formula  symmetry  functional  result  measured
Cu₂NiO₄  Imma  DFT-PBE  calculated density 5.828 g/cc; average nearest-neighbor distance ⟨dNN⟩ 1.930 angstrom; unit-cell parameter a 5.661 angstrom; cell parameter along the b axis 5.725 angstrom; length of lattice vector c 8.784 angstrom; mean Ni–neighbor distance (4 nearest neighbors) 1.919 angstrom  -
SnGe₂N₄  P2₁/m  DFT-PBEsol  calculated density 5.526 g/cc; average nearest-neighbor distance ⟨dNN⟩ 1.866 angstrom; unit-cell parameter a 8.269 angstrom; cell parameter along the b axis 3.190 angstrom; length of lattice vector c 8.338 angstrom; β (conventional cell) 119.0 deg  -
Ga₂TeSSe  Cc  DFT-PBEsol  calculated density 4.933 g/cc; average nearest-neighbor distance ⟨dNN⟩ 2.414 angstrom; unit-cell parameter a 12.02 angstrom; cell parameter along the b axis 6.591 angstrom; length of lattice vector c 7.393 angstrom; β (conventional cell) 119.6 deg  -
Hf4TlSn2  Cmmm  DFT-PBEsol  calculated density 12.75 g/cc; average nearest-neighbor distance ⟨dNN⟩ 2.842 angstrom; unit-cell parameter a 5.723 angstrom; cell parameter along the b axis 9.870 angstrom; length of lattice vector c 5.329 angstrom; mean Tl–neighbor distance (12 nearest neighbors) 3.059 angstrom  -
AlGa₃P₃As  Cm  DFT-PBEsol  calculated density 4.032 g/cc; average nearest-neighbor distance ⟨dNN⟩ 2.366 angstrom; unit-cell parameter a 12.90 angstrom; cell parameter along the b axis 3.889 angstrom; length of lattice vector c 6.737 angstrom; β (conventional cell) 100.0 deg  -
Al₂WMo₃  P2/m  DFT-PBEsol  calculated density 9.593 g/cc; average nearest-neighbor distance ⟨dNN⟩ 2.679 angstrom; unit-cell parameter a 2.705 angstrom; cell parameter along the b axis 4.343 angstrom; length of lattice vector c 7.750 angstrom; β (conventional cell) 91.94 deg  -
W₂Mo₂Te₃SSe₄  Pm  r2SCAN+D3(BJ)  calculated density 8.106 g/cc; average nearest-neighbor distance ⟨dNN⟩ 2.543 angstrom; unit-cell parameter a 5.814 angstrom; cell parameter along the b axis 3.368 angstrom; length of lattice vector c 13.50 angstrom; β (conventional cell) 90.20 deg  -
InGa₃AlP₂As₃  Cm  DFT (r2SCAN)  calculated density 4.650 g/cc; average nearest-neighbor distance ⟨dNN⟩ 2.413 angstrom; unit-cell parameter a 20.80 angstrom; cell parameter along the b axis 4.010 angstrom; length of lattice vector c 5.675 angstrom; β (conventional cell) 105.8 deg  -
WNbGeSi₃  Pm  DFT-PBEsol  calculated density 8.400 g/cc; average nearest-neighbor distance ⟨dNN⟩ 2.635 angstrom; unit-cell parameter a 6.511 angstrom; cell parameter along the b axis 3.254 angstrom; length of lattice vector c 8.094 angstrom; β (conventional cell) 90.00 deg  -
Co4AlFe3  Im-3m  DFT-PBE  calculated density 7.739 g/cc; average nearest-neighbor distance ⟨dNN⟩ 2.466 angstrom; unit-cell parameter a 5.694 angstrom; mean Fe–neighbor distance (8 nearest neighbors) 2.466 angstrom; mean Al–neighbor distance (8 nearest neighbors) 2.466 angstrom  -
Mg₃Hg₃SeS₅  Cm  DFT-PBE  calculated density 4.948 g/cc; average nearest-neighbor distance ⟨dNN⟩ 2.510 angstrom; unit-cell parameter a 7.247 angstrom; cell parameter along the b axis 12.55 angstrom; length of lattice vector c 7.161 angstrom; β (conventional cell) 109.7 deg  -
HfSnW₂O₁₀  Cm  DFT-PBE  calculated density 7.025 g/cc; average nearest-neighbor distance ⟨dNN⟩ 1.896 angstrom; unit-cell parameter a 7.691 angstrom; cell parameter along the b axis 7.641 angstrom; length of lattice vector c 6.699 angstrom; β (conventional cell) 97.86 deg  -
Mg₂In₄SbAs  Cc  DFT-PBEsol  calculated density 5.954 g/cc; average nearest-neighbor distance ⟨dNN⟩ 2.824 angstrom; unit-cell parameter a 10.96 angstrom; cell parameter along the b axis 8.041 angstrom; length of lattice vector c 9.495 angstrom; β (conventional cell) 110.1 deg  -
AlGa3N4  P-43m  DFT-PBEsol  calculated density 5.446 g/cc; average nearest-neighbor distance ⟨dNN⟩ 1.915 angstrom; unit-cell parameter a 4.466 angstrom; mean Ga–neighbor distance (4 nearest neighbors) 1.947 angstrom; mean Al–neighbor distance (4 nearest neighbors) 1.895 angstrom  -
RbK2AgCr2O8  P-3m1  DFT-PBE  calculated density 3.477 g/cc; average nearest-neighbor distance ⟨dNN⟩ 1.957 angstrom; unit-cell parameter a 5.989 angstrom; length of lattice vector c 7.742 angstrom; nearest-neighbor distance averaged over K atoms 2.684 angstrom; nearest-neighbor distance averaged over Rb atoms 3.029 angstrom  -
Li₂AgCu₂Cl₅  C2/m  DFT-PBEsol  calculated density 3.430 g/cc; average nearest-neighbor distance ⟨dNN⟩ 2.323 angstrom; unit-cell parameter a 13.10 angstrom; cell parameter along the b axis 4.032 angstrom; length of lattice vector c 9.187 angstrom; β (conventional cell) 121.7 deg  -
In  I4/mmm  DFT-PBEsol  calculated density 7.457 g/cc; average nearest-neighbor distance ⟨dNN⟩ 3.253 angstrom  density 7280 kg/m³ (face-centered tetragonal, 293 K)
Cd4Te3Se  P63mc  DFT-PBE  calculated density 5.474 g/cc; average nearest-neighbor distance ⟨dNN⟩ 2.759 angstrom; unit-cell parameter a 9.205 angstrom; length of lattice vector c 7.536 angstrom; mean Te–neighbor distance (4 nearest neighbors) 2.861 angstrom; mean Se–neighbor distance (4 nearest neighbors) 2.707 angstrom  -
Ga₄SbP₃  P-43m  DFT-PBE  calculated density 4.464 g/cc; average nearest-neighbor distance ⟨dNN⟩ 2.443 angstrom; unit-cell parameter a 5.684 angstrom; mean Sb–neighbor distance (4 nearest neighbors) 2.583 angstrom; mean P–neighbor distance (4 nearest neighbors) 2.423 angstrom  -
Si₄GeC₃  P-43m  DFT-PBEsol  calculated density 3.617 g/cc; average nearest-neighbor distance ⟨dNN⟩ 1.995 angstrom; unit-cell parameter a 4.664 angstrom; mean Ge–neighbor distance (4 nearest neighbors) 2.212 angstrom; mean C–neighbor distance (4 nearest neighbors) 1.964 angstrom  -
PbHg2SeTe2  Cm  DFT (r2SCAN)  calculated density 7.703 g/cc; average nearest-neighbor distance ⟨dNN⟩ 2.778 angstrom; unit-cell parameter a 16.90 angstrom; cell parameter along the b axis 4.529 angstrom; length of lattice vector c 11.04 angstrom; β (conventional cell) 106.0 deg  -
BaSrSi₂N₄  Cmc2₁  DFT-PBEsol  calculated density 4.849 g/cc; average nearest-neighbor distance ⟨dNN⟩ 1.973 angstrom; unit-cell parameter a 5.562 angstrom; cell parameter along the b axis 11.20 angstrom; length of lattice vector c 7.414 angstrom; mean Ba–neighbor distance (6 nearest neighbors) 2.831 angstrom  -
TiZr2NbO8  Pmmm  DFT-PBEsol  calculated density 5.260 g/cc; average nearest-neighbor distance ⟨dNN⟩ 2.025 angstrom; unit-cell parameter a 3.131 angstrom; length of lattice vector c 6.759 angstrom; mean Zr–neighbor distance (6 nearest neighbors) 2.066 angstrom  -
YLuNi₂Sb₂  P-4m2  DFT (r2SCAN)  calculated density 8.383 g/cc; average nearest-neighbor distance ⟨dNN⟩ 2.713 angstrom; mean Lu–neighbor distance (4 nearest neighbors) 2.702 angstrom; mean Y–neighbor distance (4 nearest neighbors) 2.736 angstrom  -